Formula; Space group; Method; Crystallographic density Dx [g cm⁻³]; Formation energy with respect to competing phases [meV per atom]; Atomization energy per atom [eV atom⁻¹]; DOS at the Fermi level [per eV per atom]
Nb2VN3; P-6m2, hexagonal; r2SCAN; 7.62; 65; 6.60; 0.10